DFT results

SrLa2O4 (Pnma), (001) surface / r²SCAN / γ_surf 0.68 J/m²
CuSn2Sb3 (P3m1), (0001) surface / r²SCAN+rVV10 (remark: perhaps lowered by a distortion) / γ_surf 0.41 J/m²
ordered AgGaSe0.5S1.5 (C2), (1 1 0) surface / r²SCAN+rVV10 / γ_surf 0.57 J/m²
BiHoS3 (R3c), (01-12) surface / r²SCAN / γ_surf 0.42 J/m²
Zn2CdCaSe4 (I-42m), (1 0 2) surface / r²SCAN+rVV10 / γ_surf 0.48 J/m²
Zn5V4 (I4/mmm), (3 0 1) surface / r²SCAN / γ_surf 1.82 J/m²
BaZn2Sb2 (Pnma), (001) surface / PBEsol / γ_surf 0.53 J/m²
In2Se2S (I41md), (211) surface / r²SCAN+rVV10 / γ_surf 0.46 J/m²
Fe5Pd7 (C2/m), (001) surface / r²SCAN / γ_surf 1.53 J/m²
Th5CSb3 (P63/mcm), (10-10) surface / r²SCAN / γ_surf 0.97 J/m²
CuSr2GeSi2 (Fmmm), (0 1 2) surface / r²SCAN / γ_surf 0.92 J/m²
Sc2V4O9 (P-3c1), (01-11) surface / r²SCAN / γ_surf 1.52 J/m²
Sc3BiTe2 (R-3m), (01-15) surface / r²SCAN+rVV10 / γ_surf 0.84 J/m²
YNiO3 (Pnma), (121) surface / r²SCAN / γ_surf 1.45 J/m²
TiAlKO4 (P31c), (0001) surface / r²SCAN (remark: may be polar) / γ_surf 1.29 J/m²
TlCsTe5 (Cmcm), (1 3 1) surface / r²SCAN+rVV10 / γ_surf 0.28 J/m²